Calculated properties

[r2SCAN] O₁₀Sc₂Se₂Te (space group P2₁/c): highest phonon frequency = 938 cm-1, highest longitudinal phonon frequency at gamma = 938 cm-1, mean phonon frequency = 379 cm-1, Debye temperature of the mean phonon frequency = 727 K, widest phonon gap = 105 cm-1, zero point energy = 70.5 meV/atom
[r2SCAN+U] cubic quadruple perovskite CaMn₇O₁₂ (remark: may be too low, without LO-TO splitting): highest phonon frequency = 592 cm-1
[r2SCAN] Ca₅Pt₂ (space group C2/c): highest phonon frequency = 233 cm-1, mean phonon frequency = 127 cm-1, Debye temperature of the mean phonon frequency = 243 K, widest phonon gap = 0 cm-1, zero point energy = 23.6 meV/atom, isochoric specific heat at 298 K = 0.285 J/(g K)
[r2SCAN] CuAl5Se8 (space group C2): highest phonon frequency = 426 cm-1, highest longitudinal phonon frequency at gamma = 426 cm-1, mean phonon frequency = 204 cm-1, Debye temperature of the mean phonon frequency = 391 K, widest phonon gap = 65 cm-1, zero point energy = 37.9 meV/atom